Calculated properties

- α-cristobalite SiO2(101) with 4.9 single silanols per nm², band of the O-H stretch of hydrogen-bonded OH bonded to Si (one mode per cell) at the reacting site before the step Hf-O-H* + SiMe3(NMe2) → Hf-O-SiMe3* + HNMe2 (earlier: HfCl4 binds at O-H and loses Cl as HCl, then H2O replaces the grafted group's Cl with OH, releasing HCl (three times)), 1.6 nm² cell: GGA-PBEsol d_avg of the bonds involved in the stretching mode 1.007 Å